First-principles data

Formula & Space group & Case & Method & ρ(300 K) [μΩ-cm] & experiment \\
\hline
hcp Mg & P6$_3$/mmc & +4.5% biaxial strain in the (10-10) plane & PBEsol & 4 & unstrained Mg (P63/mmc): resistivity 4.5 μΩ cm (298 K, 99.8% Mg) \\